## substitutional Cl impurity at a lattice site 2.1 Å beneath the (110) surface of Mo
r2SCAN+rVV10 on rescaled rev-vdW-DF2 geometries results
remark: the same calculation in rev-vdW-DF2 missed its lab check on pure metals
incorporation energy of Cl in place of Mo (Cl supplied by gaseous HCl minus ½ H2, displaced atom going to crystalline Mo): 4.03 eV
segregation energy E_seg with respect to the same type of site at a depth of 4.4 Å (negative if this site is favoured): 0.04 eV

## W-site K in amorphous WN, mean over sites
r2SCAN meta-GGA results
remark: not checked against measurements; a learned potential made the glass
E_sub with μ_K and μ_W set to the bulk elements: 2.18 eV

## O_Ti in Ti5Si3(0001) (Si/Ti-terminated, site depth 3.8 Å), O relaxes off the site
BEEF-vdW on rescaled rev-vdW-DF2 geometries results
remark: the same calculation in rev-vdW-DF2 missed its lab check on pure metals
reaction energy for substituting O for Ti, consuming H2O(g) and releasing H2(g) and Ti(s): 2.81 eV

## one O-for-Si substitution 4.4 Å deep in tetragonal WSi2(112) with Si termination, O relaxes off the site
rev-vdW-DF2 results
remark: this method missed its lab check on pure metals
reaction energy for substituting O for Si, consuming H2O(g) and releasing H2(g) and Si(s): 3.31 eV

## substitutional Al at the Nb site 3.3 Å below the Si-terminated NbSi2(10-12) surface
rev-vdW-DF2 results
remark: this method missed its lab check on pure metals
Al-for-Nb substitution energy vs. solid aluminum and niobium: 2.62 eV
segregation energy E_seg with respect to the same type of site at a depth of 4.1 Å (negative if this site is favoured): -0.42 eV

## substitutional Zn impurity at a lattice site 1.5 Å beneath the (100) surface of W
rev-vdW-DF2 results
remark: this method missed its lab check on pure metals
Zn-for-W substitution energy vs. solid zinc and tungsten: 1.28 eV
segregation energy E_seg with respect to the same type of site at a depth of 4.6 Å (negative if this site is favoured): -0.16 eV

## O in place of one Pt atom 2.3 Å below the Pt(111) surface, O relaxes off the site
rev-vdW-DF2 results
remark: this method missed its lab check on pure metals; metastable, as the impurity lies over 1 eV lower away from the site
reaction energy for substituting O for Pt, consuming H2O(g) and releasing H2(g) and Pt(s): 3.37 eV
segregation energy E_seg with respect to the same type of site at a depth of 4.6 Å (negative if this site is favoured): -0.10 eV

## Al in place of one Ir atom 0.3 Å below the Al/Ir-terminated IrAl(110) surface
BEEF-vdW on rescaled rev-vdW-DF2 geometries results
remark: the same calculation in rev-vdW-DF2 missed its lab check on pure metals
Al-for-Ir substitution energy vs. solid aluminum and iridium: 0.39 eV
segregation energy E_seg with respect to the same type of site at a depth of 4.4 Å (negative if this site is favoured): -1.51 eV